| Compound | Space group | System | Functional | Remark | Result |
|---|---|---|---|---|---|
| Ta₂VSi₆ | C222, No. 21 | under biaxial strain of +1.5% in the (001) plane | DFT-PBE | - | length of lattice vector a 4.787 Å; cell parameter along the b axis 8.399 Å; cell length c 6.498 Å; theoretical density 7.389 g/cm^3; mean nearest-neighbor separation 2.540 Å; minimum first-shell coordination distance d_min of Si 2.518 Å |
| Sn₂CGe | P3m1, No. 156 | - | DFT-PBEsol | - | mean atomic volume 21.7 Å³ per atom |
| HfPtGe | F-43m | on the lattice of TiPtGe | DFT (LDA) | - | static εr 17.8 |
| HfTiGe₂Si₂ | F222, No. 22 | under biaxial strain of -1.2% in the (001) plane | PET-OMAD-S (machine-learned potential) | - | mean atomic volume 15.4 Å³ per atom |
| LaBi₂FeO₆ | R3, No. 146 | - | LDA (VWN) | - | largest atomic spin magnetic moment 3.843 Bohr magnetons |
| ZnCl₂ | - | freestanding sheet | DFT-r2SCAN | - | CBM depth below vacuum 2.83 eV |
| MoNbSe4 | Cmmm | - | vdW-DF | doubtful: it includes the strain energy of another functional's geometry | E_f -0.42 eV atom⁻¹ |
| NbWO₅ | Amm2, No. 38 | under biaxial strain of -2.4% in the (001) plane | DFT (LDA) | - | calculated electronic band gap 0.00 eV |